Simulation summary

Within r²SCAN with HSE06's shift, a-In8Se56S36 (at.%) (remark: a learned potential made the glass; this method failed a lab check: Tauc gap, between like materials) is found to have a calculated band gap energy by the Tauc method of 1.532 eV.

Within r²SCAN with HSE06's shift, a-Si0.83Ca0.17O1.7N0.09 (remark: a learned potential made the glass) is found to have a calculated band gap energy by the Tauc method of 6.587 eV and an index of refraction at 633 nm of 1.539.

Within r²SCAN with HSE06's shift, a-ZrO2–Ta2O5–Nb2O5–GeO2 (48.3 mol% ZrO2, 19.3 mol% Ta2O5, 18.6 mol% Nb2O5, 13.8 mol% GeO2) (remark: a learned potential made the glass) is found to have a calculated band gap energy by the Tauc method of 4.513 eV and an index of refraction at 633 nm of 2.109.

amorphous Hf58Ta31Nb11 oxide was studied in r²SCAN with HSE06's shift (remark: a learned potential made the glass), where its calculated band gap energy by the Tauc method equals 4.564 eV and its index of refraction at 633 nm equals 2.110.

a-Bi2O3–TeO2 (16.3 mol% Bi2O3, 83.7 mol% TeO2) was studied in r²SCAN with HSE06's shift (remark: a learned potential made the glass), where its calculated band gap energy by the Tauc method equals 3.494 eV and its index of refraction at 633 nm equals 2.197.

a-HfO2–Lu2O3–Al2O3 (68.4 mol% HfO2, 23 mol% Lu2O3, 8.6 mol% Al2O3) was studied in r²SCAN with HSE06's shift (remark: a learned potential made the glass), where its calculated band gap energy by the Tauc method equals 5.507 eV and its index of refraction at 633 nm equals 2.001.

amorphous Al53Si47 oxide was studied in r²SCAN with HSE06's shift (remark: a learned potential made the glass), where its calculated band gap energy by the Tauc method equals 6.347 eV and its index of refraction at 633 nm equals 1.576.

a-Sb28Te41S31 (at.%) was studied in r²SCAN with HSE06's shift (remark: a learned potential made the glass; this method failed a lab check: Tauc gap, between like materials), where its calculated band gap energy by the Tauc method equals 0.866 eV.

amorphous Hf75Si17La8 oxide was studied in r²SCAN with HSE06's shift (remark: a learned potential made the glass), where its calculated band gap energy by the Tauc method equals 5.653 eV and its index of refraction at 633 nm equals 1.992.

a-TiO2–La2O3 (86.4 mol% TiO2, 13.6 mol% La2O3) was studied in r²SCAN with HSE06's shift (remark: a learned potential made the glass), where its calculated band gap energy by the Tauc method equals 4.209 eV and its index of refraction at 633 nm equals 2.265.

Within r²SCAN with HSE06's shift, a-Al2O3–HfO2 (61.3 mol% Al2O3, 38.7 mol% HfO2) (remark: a learned potential made the glass) is found to have a calculated band gap energy by the Tauc method of 5.954 eV and an index of refraction at 633 nm of 1.790.

Within r²SCAN with HSE06's shift, amorphous As12Se88 (remark: a learned potential made the glass; this method failed a lab check: Tauc gap, between like materials) is found to have a calculated band gap energy by the Tauc method of 1.408 eV.